Simulation summary

PBEsol run on Cs5CoSO2 [P4/mmm] finished: formation energy = -1.0 eV/atom
r2SCAN run on RbGeCl3 [Pmn21] finished: formation energy = -1.4 eV/atom